Relaxed structures from a DFT study of Ga on As's site next to a vacancy of As in GaAs (F-43m)

They can include metastable forms and reference structures, such as a clean host or a free molecule. Learned potentials proposed many of the starting structures, and made any amorphous part.

A periodic cell (As106Ga109, charge -3), relaxed in HSE06:
215
Lattice="0 0 -17.0037 17.0042 0 0 0 -17.0043 0" pbc="T T T"
Ga 2.842 -14.161 -16.979
Ga 14.184 -14.139 -16.999
Ga 11.31 -11.323 -17.001
Ga 14.191 -8.51 -16.991
Ga 5.659 -5.666 -16.983
Ga 11.326 -5.694 -16.998
Ga 17.001 -5.68 -17.002
Ga 0.13 -11.308 -16.864
Ga 5.674 -11.301 -16.914
Ga 2.835 -8.523 -16.902
Ga 8.371 -8.53 -16.871
As 1.42 -15.615 -15.607
As 7.114 -15.635 -15.617
As 12.748 -15.557 -15.587
As 9.883 -12.721 -15.577
As 15.608 -12.743 -15.567
As 12.737 -9.917 -15.594
As 9.893 -7.093 -15.572
As 15.625 -7.119 -15.569
As 4.242 -7.043 -15.554
As 12.759 -4.278 -15.586
As 1.385 -4.195 -15.624
As 7.086 -4.237 -15.588
As 4.252 -1.419 -15.596
As 9.94 -1.428 -15.594
As 15.566 -1.402 -15.595
As 4.274 -12.776 -15.548
As 6.853 -9.812 -15.357
As 1.642 -10.008 -15.343
Ga 14.162 -16.983 -14.169
Ga 0.035 -14.186 -14.182
Ga 5.709 -14.229 -14.205
Ga 11.318 -14.138 -14.169
Ga 8.41 -11.305 -14.176
Ga 14.174 -11.308 -14.168
Ga 11.316 -8.512 -14.157
Ga 8.476 -5.672 -14.161
Ga 14.189 -5.698 -14.167
Ga 2.785 -5.607 -14.215
Ga 11.348 -2.852 -14.169
Ga 5.662 -2.833 -14.163
Ga 16.983 -2.817 -14.174
Ga 2.84 -0.006 -14.166
Ga 8.521 -0.017 -14.173
Ga 0.084 -8.523 -14.133
Ga 3.259 -11.45 -13.686
Ga 5.155 -8.428 -13.676
As 4.251 -15.598 -12.752
As 9.919 -15.583 -12.76
As 15.588 -15.58 -12.752
As 7.057 -12.786 -12.77
As 12.751 -12.739 -12.756
As 9.876 -9.917 -12.752
As 15.606 -9.941 -12.765
As 12.753 -7.101 -12.751
As 1.472 -7.041 -12.765
As 9.915 -4.255 -12.753
As 15.59 -4.254 -12.756
As 4.251 -4.244 -12.754
As 1.408 -1.417 -12.752
As 7.094 -1.419 -12.755
As 12.753 -1.415 -12.755
As 1.42 -12.817 -12.735
As 7.039 -7.05 -12.747
Ga 5.208 -11.457 -11.739
Ga 3.196 -8.562 -11.717
Ga 11.343 -16.991 -11.339
Ga 2.794 -14.225 -11.291
Ga 8.485 -14.17 -11.345
Ga 14.179 -14.148 -11.327
Ga 0.107 -11.284 -11.305
Ga 11.323 -11.318 -11.346
Ga 8.4 -8.522 -11.343
Ga 14.21 -8.51 -11.348
Ga 0.014 -5.685 -11.343
Ga 11.315 -5.698 -11.339
Ga 5.715 -5.605 -11.288
Ga 14.158 -2.854 -11.34
Ga 2.835 -2.837 -11.336
Ga 8.526 -2.815 -11.332
Ga 5.666 -0.006 -11.34
Ga 16.983 -0.016 -11.33
Ga 1.685 -9.861 -10.199
As 6.842 -10.001 -10.142
As 4.261 -7.045 -9.987
As 1.381 -15.635 -9.885
As 7.103 -15.613 -9.921
As 12.748 -15.57 -9.92
As 4.233 -12.82 -9.911
As 9.894 -12.739 -9.935
As 15.607 -12.735 -9.95
As 12.762 -9.917 -9.928
As 9.878 -7.118 -9.933
As 15.6 -7.081 -9.915
As 12.732 -4.267 -9.923
As 1.415 -4.246 -9.917
As 7.123 -4.193 -9.888
As 4.25 -1.416 -9.91
As 9.94 -1.405 -9.915
As 15.564 -1.433 -9.913
Ga 0.229 -8.537 -8.721
Ga 2.8 -11.278 -8.612
Ga 8.361 -11.309 -8.633
Ga 5.626 -8.519 -8.587
Ga 14.164 -16.993 -8.501
Ga 5.675 -14.19 -8.531
Ga 11.329 -14.139 -8.507
Ga 17 -14.141 -8.5
Ga 14.217 -11.319 -8.512
Ga 11.322 -8.514 -8.517
Ga 2.844 -5.686 -8.52
Ga 8.501 -5.679 -8.499
Ga 14.172 -5.684 -8.523
Ga 5.674 -2.814 -8.479
Ga 11.337 -2.841 -8.504
Ga 17 -2.843 -8.497
Ga 2.828 -0.014 -8.481
Ga 8.517 0 -8.497
As 9.853 -9.938 -7.151
As 15.676 -9.864 -7.176
As 4.248 -15.583 -7.082
As 9.922 -15.57 -7.083
As 15.584 -15.576 -7.083
As 1.444 -12.732 -7.11
As 7.064 -12.744 -7.107
As 12.762 -12.727 -7.095
As 4.259 -9.937 -7.105
As 1.417 -7.075 -7.094
As 7.066 -7.117 -7.125
As 12.753 -7.102 -7.093
As 4.255 -4.253 -7.089
As 9.923 -4.26 -7.081
As 15.582 -4.266 -7.082
As 1.41 -1.43 -7.063
As 7.094 -1.399 -7.063
As 12.751 -1.417 -7.084
Ga -0.002 -16.991 -5.661
Ga 5.665 -16.983 -5.657
Ga 11.336 -16.997 -5.671
Ga 14.169 -14.151 -5.667
Ga 2.823 -14.146 -5.68
Ga 8.496 -14.139 -5.681
Ga 0.007 -11.319 -5.715
Ga 5.666 -11.307 -5.675
Ga 11.313 -11.32 -5.696
Ga 2.847 -8.507 -5.704
Ga 8.488 -8.509 -5.69
Ga 14.212 -8.53 -5.71
Ga 0.019 -5.681 -5.668
Ga 5.665 -5.697 -5.687
Ga 11.343 -5.685 -5.669
Ga 2.837 -2.85 -5.655
Ga 8.502 -2.845 -5.663
Ga 14.174 -2.839 -5.672
As 12.753 -15.579 -4.252
As 4.252 -12.737 -4.252
As 15.596 -12.728 -4.259
As 1.424 -9.916 -4.261
As 12.754 -9.914 -4.254
As 9.914 -7.1 -4.257
As 15.594 -7.101 -4.252
As 7.084 -4.277 -4.258
As 12.754 -4.256 -4.252
As 9.919 -1.415 -4.252
As 1.418 -15.568 -4.246
As 7.084 -15.556 -4.245
As 9.914 -12.733 -4.247
As 7.09 -9.915 -4.237
As 4.25 -7.098 -4.248
As 1.42 -4.264 -4.231
As 4.254 -1.413 -4.249
As 15.586 -1.416 -4.25
Ga 2.834 -16.986 -2.838
Ga 8.501 -16.991 -2.842
Ga 14.172 -16.997 -2.834
Ga 11.34 -14.154 -2.839
Ga 0.004 -14.139 -2.825
Ga 5.665 -14.135 -2.818
Ga 2.844 -11.316 -2.822
Ga 8.497 -11.321 -2.81
Ga 14.196 -11.321 -2.812
Ga 0.014 -8.514 -2.82
Ga 5.656 -8.51 -2.812
Ga 11.313 -8.514 -2.811
Ga 2.837 -5.695 -2.813
Ga 8.496 -5.694 -2.825
Ga 14.171 -5.685 -2.841
Ga 5.666 -2.851 -2.847
Ga 0 -2.84 -2.835
Ga 11.336 -2.838 -2.834
As 4.258 -15.577 -1.413
As 9.923 -15.576 -1.422
As 15.584 -15.57 -1.421
As 1.433 -12.736 -1.392
As 7.074 -12.72 -1.382
As 12.749 -12.734 -1.413
As 4.248 -9.915 -1.375
As 9.856 -9.892 -1.356
As 15.651 -9.939 -1.353
As 1.429 -7.117 -1.38
As 7.072 -7.092 -1.391
As 12.757 -7.101 -1.412
As 4.25 -4.251 -1.416
As 9.921 -4.264 -1.42
As 15.582 -4.26 -1.421
As 1.413 -1.405 -1.438
As 7.091 -1.429 -1.439
As 12.753 -1.415 -1.418
Ga 11.344 -16.99 0
Ga 8.502 -14.159 -0.001
Ga 2.829 -2.815 -0.022
Ga 8.507 -2.836 -0.005
Ga 14.165 -2.846 0
Ga 5.671 -0.017 -0.019
Ga 16.998 -0.002 -0.016

A periodic cell (As106Ga109, charge -2, net moment 1 μB), relaxed in HSE06:
215
Lattice="0 0 -17.0037 17.0042 0 0 0 -17.0043 0" pbc="T T T"
Ga 2.83 -14.164 -16.98
Ga 5.651 -0.01 -16.995
As 1.405 -15.563 -15.568
As 7.083 -15.59 -15.587
As 12.748 -15.591 -15.599
As 9.917 -12.761 -15.589
As 4.256 -12.739 -15.577
As 15.581 -12.749 -15.592
As 1.419 -9.904 -15.595
As 7.089 -9.931 -15.594
As 12.752 -9.921 -15.589
As 4.259 -7.088 -15.583
As 9.926 -7.087 -15.591
As 15.594 -7.078 -15.594
As 1.444 -4.274 -15.57
As 7.088 -4.258 -15.579
As 12.774 -4.24 -15.603
As 4.268 -1.437 -15.561
As 9.921 -1.42 -15.589
As 15.625 -1.383 -15.627
Ga 2.839 -17.001 -14.186
Ga 0.004 -14.154 -14.162
Ga 5.669 -14.174 -14.167
Ga 11.336 -14.181 -14.174
Ga 2.833 -11.317 -14.167
Ga 8.501 -11.346 -14.169
Ga 14.17 -11.337 -14.171
Ga 0 -8.494 -14.17
Ga 5.668 -8.514 -14.175
Ga 11.339 -8.502 -14.17
Ga 2.827 -5.685 -14.156
Ga 8.509 -5.671 -14.17
Ga 14.179 -5.66 -14.174
Ga 0.008 -2.832 -14.205
Ga 5.684 -2.826 -14.155
Ga 11.352 -2.834 -14.178
Ga 8.503 -0.002 -14.17
Ga 14.179 -0.019 -14.195
As 4.25 -15.587 -12.75
As 15.575 -15.585 -12.765
As 12.749 -12.756 -12.755
As 9.919 -9.924 -12.754
As 15.585 -9.916 -12.754
As 7.089 -7.097 -12.758
As 12.759 -7.082 -12.756
As 4.253 -4.254 -12.753
As 9.935 -4.254 -12.758
As 15.595 -4.239 -12.757
As 1.416 -1.416 -12.765
As 9.918 -15.591 -12.747
As 7.084 -12.757 -12.744
As 1.415 -12.729 -12.747
As 4.255 -9.916 -12.734
As 1.418 -7.096 -12.731
As 7.1 -1.417 -12.737
As 12.754 -1.414 -12.745
Ga 16.997 -0.001 -11.354
Ga 2.833 -14.16 -11.344
Ga 8.496 -14.182 -11.325
Ga 14.162 -14.177 -11.336
Ga 5.664 -11.349 -11.32
Ga 11.333 -11.342 -11.333
Ga 17.002 -11.325 -11.328
Ga 2.838 -8.494 -11.312
Ga 8.502 -8.511 -11.331
Ga 14.173 -8.497 -11.335
Ga 0.005 -5.656 -11.332
Ga 5.669 -5.675 -11.346
Ga 11.346 -5.668 -11.332
Ga 2.841 -2.822 -11.34
Ga 8.519 -2.837 -11.339
Ga 14.181 -2.83 -11.329
Ga 5.66 -0.008 -11.33
Ga 11.325 -0.008 -11.321
As 1.399 -15.572 -9.947
As 7.074 -15.597 -9.907
As 12.743 -15.59 -9.909
As 4.249 -12.77 -9.899
As 9.913 -12.759 -9.912
As 15.577 -12.75 -9.921
As 1.417 -9.914 -9.91
As 7.084 -9.927 -9.908
As 12.752 -9.92 -9.919
As 4.256 -7.064 -9.898
As 9.926 -7.092 -9.918
As 15.59 -7.078 -9.917
As 7.104 -4.269 -9.945
As 1.425 -4.237 -9.912
As 12.759 -4.248 -9.912
As 4.248 -1.416 -9.906
As 9.895 -1.418 -9.895
As 15.601 -1.412 -9.906
Ga 2.805 -16.971 -8.516
Ga 5.649 -14.21 -8.468
Ga 11.316 -14.183 -8.486
Ga 16.997 -14.169 -8.507
Ga 8.493 -11.354 -8.485
Ga 2.833 -11.334 -8.501
Ga 14.164 -11.337 -8.496
Ga 0.005 -8.492 -8.498
Ga 5.669 -8.498 -8.494
Ga 11.34 -8.507 -8.494
Ga 8.506 -5.673 -8.503
Ga 14.185 -5.658 -8.489
Ga 2.844 -5.627 -8.468
Ga 5.697 -2.863 -8.523
Ga 0.028 -2.819 -8.472
Ga 11.327 -2.835 -8.502
Ga 8.451 -0.017 -8.459
Ga 14.17 0 -8.495
As 9.89 -15.606 -7.069
As 15.59 -15.586 -7.082
As 7.067 -12.778 -7.071
As 12.743 -12.76 -7.081
As 1.41 -12.742 -7.097
As 4.252 -9.919 -7.082
As 9.914 -9.927 -7.08
As 15.587 -9.913 -7.086
As 1.433 -7.08 -7.089
As 7.088 -7.083 -7.083
As 12.758 -7.081 -7.082
As 9.915 -4.255 -7.084
As 4.275 -4.196 -7.053
As 15.605 -4.239 -7.073
As 1.456 -1.392 -7.059
As 12.736 -1.416 -7.094
As 4.24 -15.643 -7.049
As 7.017 -1.44 -7.041
Ga 0.008 -17 -5.652
Ga 2.833 -14.163 -5.697
Ga 14.166 -14.176 -5.665
Ga 11.307 -11.367 -5.661
Ga 0.001 -11.33 -5.668
Ga 5.66 -11.342 -5.662
Ga 2.848 -8.49 -5.66
Ga 8.501 -8.501 -5.664
Ga 14.195 -8.478 -5.662
Ga 5.682 -5.651 -5.663
Ga 11.336 -5.664 -5.664
Ga 0.115 -5.579 -5.666
Ga 8.479 -2.852 -5.667
Ga 14.165 -2.816 -5.675
Ga 11.322 -0.013 -5.657
Ga 8.383 -14.288 -5.643
Ga 3.169 -2.484 -5.591
Ga 5.232 -0.439 -5.569
As 6.883 -15.784 -4.304
As 1.43 -15.549 -4.268
As 4.247 -12.759 -4.253
As 9.858 -12.814 -4.267
As 15.58 -12.743 -4.256
As 1.419 -9.912 -4.252
As 7.084 -9.923 -4.253
As 12.748 -9.92 -4.263
As 9.918 -7.085 -4.251
As 15.636 -7.032 -4.27
As 12.755 -4.25 -4.254
As 1.572 -4.098 -4.318
As 15.583 -1.432 -4.269
As 12.748 -15.595 -4.25
As 4.255 -7.067 -4.247
As 7.067 -4.235 -4.228
As 9.895 -1.424 -4.247
Ga 5.679 -14.201 -2.861
Ga 5.552 -2.75 -2.905
Ga 11.318 -14.18 -2.841
Ga 16.988 -14.166 -2.834
Ga 8.499 -11.351 -2.841
Ga 2.833 -11.339 -2.835
Ga 14.163 -11.33 -2.837
Ga 0.007 -8.478 -2.838
Ga 5.668 -8.496 -2.841
Ga 11.329 -8.513 -2.839
Ga 8.496 -5.661 -2.834
Ga 14.168 -5.681 -2.831
Ga 2.847 -5.598 -2.845
Ga 0.048 -2.819 -2.848
Ga 11.335 -2.83 -2.838
Ga 8.436 -0.009 -2.845
Ga 14.194 -0.001 -2.842
Ga 2.649 -16.939 -2.638
As 15.59 -4.268 -1.465
As 4.269 -15.554 -1.412
As 9.894 -15.603 -1.438
As 15.579 -15.572 -1.407
As 1.415 -12.751 -1.415
As 7.085 -12.769 -1.436
As 12.734 -12.748 -1.428
As 4.251 -9.916 -1.422
As 9.917 -9.934 -1.425
As 15.588 -9.908 -1.426
As 1.428 -7.055 -1.438
As 7.103 -7.103 -1.417
As 12.742 -7.1 -1.425
As 4.288 -4.259 -1.394
As 9.917 -4.247 -1.416
Ga 1.427 -1.554 -1.411
As 7.052 -1.431 -1.417
As 12.764 -1.418 -1.425
Ga 0.111 0.001 -0.098
Ga 8.499 -14.18 -0.007
Ga 14.16 -14.163 -0.018
Ga -0.001 -11.33 -0.004
Ga 5.669 -11.345 -0.015
Ga 11.332 -11.339 -0.002
Ga 2.836 -8.48 -0.014
Ga 8.513 -8.514 -0.005
Ga 14.172 -8.498 0
Ga 5.688 -5.68 -0.012
Ga 11.345 -5.662 -0.004
Ga 0.007 -5.643 -0.01
Ga 2.841 -2.832 -0.006
Ga 8.486 -2.834 -0.002
Ga 14.218 -2.83 -0.023
Ga 11.33 -0.007 -0.018

A periodic cell (As106Ga109, charge -1), relaxed in HSE06:
215
Lattice="0 0 -17.0037 17.0042 0 0 0 -17.0043 0" pbc="T T T"
Ga 5.609 -16.993 -16.974
Ga 2.825 -14.16 -16.98
Ga 8.52 -8.521 -17.001
Ga 14.173 -8.5 -17.002
Ga 5.701 -5.716 -16.981
Ga 11.353 -5.669 -17.001
Ga 2.811 -2.785 -16.983
Ga 8.518 -2.85 -16.976
As 1.403 -15.563 -15.571
As 7.082 -15.589 -15.591
As 12.748 -15.591 -15.599
As 9.917 -12.762 -15.59
As 4.255 -12.739 -15.579
As 15.581 -12.75 -15.591
As 1.417 -9.904 -15.595
As 7.09 -9.933 -15.592
As 12.753 -9.922 -15.588
As 4.252 -7.1 -15.571
As 9.929 -7.09 -15.589
As 15.595 -7.078 -15.594
As 1.441 -4.273 -15.569
As 7.09 -4.261 -15.57
As 12.777 -4.241 -15.602
As 9.929 -1.413 -15.581
As 15.626 -1.381 -15.629
As 4.267 -1.435 -15.54
Ga 2.83 -16.991 -14.175
Ga 0.003 -14.155 -14.162
Ga 5.666 -14.172 -14.167
Ga 11.337 -14.18 -14.174
Ga 2.832 -11.318 -14.167
Ga 8.503 -11.347 -14.168
Ga 14.171 -11.338 -14.171
Ga -0.001 -8.495 -14.169
Ga 5.674 -8.521 -14.166
Ga 11.343 -8.505 -14.167
Ga 2.824 -5.68 -14.152
Ga 8.516 -5.678 -14.163
Ga 14.18 -5.662 -14.172
Ga 0.003 -2.829 -14.202
Ga 11.358 -2.839 -14.172
Ga 8.498 0 -14.168
Ga 14.181 -0.018 -14.196
Ga 5.687 -2.829 -14.142
As 15.575 -15.585 -12.766
As 12.749 -12.756 -12.756
As 9.92 -9.924 -12.753
As 15.585 -9.916 -12.754
As 7.09 -7.097 -12.755
As 12.76 -7.083 -12.755
As 9.936 -4.254 -12.756
As 15.595 -4.239 -12.757
As 1.414 -1.416 -12.763
As 4.25 -15.584 -12.749
As 9.917 -15.59 -12.749
As 7.085 -12.758 -12.746
As 1.415 -12.73 -12.748
As 4.255 -9.919 -12.733
As 1.418 -7.095 -12.733
As 4.253 -4.255 -12.75
As 7.102 -1.416 -12.734
As 12.758 -1.414 -12.746
Ga 16.995 0 -11.353
Ga 2.832 -14.158 -11.343
Ga 8.497 -14.179 -11.328
Ga 14.164 -14.176 -11.338
Ga 5.665 -11.351 -11.32
Ga 11.335 -11.342 -11.334
Ga 17.001 -11.326 -11.33
Ga 2.836 -8.495 -11.315
Ga 8.504 -8.512 -11.33
Ga 14.173 -8.498 -11.335
Ga 0.003 -5.656 -11.333
Ga 5.669 -5.676 -11.344
Ga 11.348 -5.67 -11.332
Ga 2.839 -2.821 -11.34
Ga 8.522 -2.836 -11.338
Ga 14.184 -2.83 -11.327
Ga 5.659 -0.006 -11.331
Ga 11.327 -0.007 -11.325
As 1.398 -15.571 -9.947
As 7.076 -15.595 -9.912
As 12.744 -15.589 -9.914
As 4.25 -12.771 -9.898
As 9.914 -12.758 -9.915
As 15.577 -12.749 -9.923
As 1.417 -9.915 -9.914
As 7.084 -9.927 -9.91
As 12.752 -9.919 -9.92
As 4.256 -7.066 -9.901
As 9.925 -7.09 -9.918
As 15.589 -7.078 -9.919
As 7.102 -4.266 -9.946
As 1.425 -4.237 -9.915
As 12.76 -4.248 -9.913
As 4.248 -1.415 -9.909
As 9.899 -1.416 -9.899
As 15.605 -1.413 -9.903
Ga 2.805 -16.971 -8.521
Ga 14.172 -17.002 -8.5
Ga 5.657 -14.209 -8.471
Ga 11.32 -14.179 -8.492
Ga 16.995 -14.167 -8.509
Ga 8.495 -11.353 -8.489
Ga 2.832 -11.333 -8.506
Ga 14.164 -11.336 -8.499
Ga 0.002 -8.495 -8.503
Ga 5.667 -8.502 -8.499
Ga 11.341 -8.506 -8.496
Ga 8.504 -5.67 -8.508
Ga 14.185 -5.658 -8.492
Ga 2.838 -5.633 -8.478
Ga 5.696 -2.859 -8.528
Ga 0.032 -2.823 -8.47
Ga 11.33 -2.833 -8.506
Ga 8.461 -0.01 -8.471
As 4.232 -15.636 -7.055
As 9.894 -15.602 -7.074
As 15.588 -15.584 -7.085
As 7.069 -12.774 -7.074
As 12.743 -12.758 -7.084
As 1.408 -12.739 -7.101
As 4.252 -9.921 -7.086
As 9.914 -9.925 -7.083
As 15.585 -9.912 -7.088
As 1.431 -7.083 -7.094
As 7.086 -7.082 -7.087
As 12.757 -7.078 -7.083
As 9.913 -4.252 -7.087
As 4.262 -4.19 -7.063
As 15.603 -4.239 -7.075
As 1.459 -1.386 -7.055
As 7.012 -1.421 -7.054
As 12.74 -1.416 -7.097
Ga 0.002 -16.996 -5.652
Ga 8.398 -14.273 -5.652
Ga 2.83 -14.154 -5.698
Ga 14.167 -14.173 -5.667
Ga 11.31 -11.363 -5.664
Ga 5.659 -11.343 -5.665
Ga 17.002 -11.33 -5.671
Ga 2.837 -8.503 -5.67
Ga 8.496 -8.505 -5.668
Ga 14.192 -8.479 -5.665
Ga 5.638 -5.675 -5.69
Ga 11.339 -5.658 -5.667
Ga 0.102 -5.593 -5.675
Ga 8.501 -2.804 -5.694
Ga 14.167 -2.813 -5.678
Ga 11.335 -0.001 -5.668
Ga 3.133 -2.51 -5.59
Ga 5.26 -0.381 -5.577
As 6.895 -15.761 -4.308
As 12.752 -15.591 -4.251
As 1.419 -15.535 -4.276
As 4.247 -12.757 -4.254
As 9.864 -12.808 -4.267
As 15.576 -12.739 -4.257
As 1.416 -9.915 -4.253
As 7.086 -9.926 -4.255
As 12.747 -9.919 -4.264
As 9.927 -7.093 -4.259
As 15.632 -7.038 -4.27
As 7.11 -4.278 -4.286
As 12.76 -4.251 -4.256
As 1.552 -4.111 -4.321
As 9.916 -1.42 -4.251
As 15.583 -1.432 -4.269
As 4.253 -7.087 -4.25
Ga 8.466 -16.992 -2.883
Ga 5.682 -14.189 -2.858
Ga 2.824 -5.63 -2.88
Ga 11.323 -14.177 -2.844
Ga 16.981 -14.159 -2.832
Ga 8.503 -11.351 -2.841
Ga 2.831 -11.34 -2.837
Ga 14.161 -11.328 -2.837
Ga 0.003 -8.483 -2.84
Ga 5.671 -8.51 -2.839
Ga 11.334 -8.517 -2.834
Ga 8.528 -5.693 -2.819
Ga 14.168 -5.684 -2.832
Ga 0.039 -2.824 -2.846
Ga 11.35 -2.831 -2.837
Ga 14.197 0.001 -2.843
Ga 2.637 -16.921 -2.66
Ga 5.903 -3.11 -2.561
As 15.586 -4.269 -1.464
As 9.896 -15.6 -1.437
As 15.579 -15.57 -1.407
As 4.26 -15.548 -1.425
As 7.087 -12.763 -1.435
As 1.413 -12.749 -1.416
As 12.735 -12.748 -1.427
As 4.25 -9.92 -1.421
As 9.919 -9.936 -1.425
As 15.586 -9.909 -1.425
As 1.424 -7.058 -1.435
As 7.105 -7.113 -1.415
As 12.745 -7.101 -1.424
As 9.928 -4.25 -1.415
Ga 1.425 -1.54 -1.435
As 7.092 -1.381 -1.383
As 12.768 -1.417 -1.425
As 4.228 -4.308 -1.344
Ga 0.109 0.001 -0.101
Ga 8.498 -14.176 -0.008
Ga 14.16 -14.163 -0.017
Ga 5.669 -11.345 -0.012
Ga 11.334 -11.34 -0.001
Ga 17.001 -11.33 -0.003
Ga 2.834 -8.487 -0.016
Ga 0.002 -5.642 -0.01
Ga 14.219 -2.829 -0.02
Ga 11.336 -0.005 -0.022
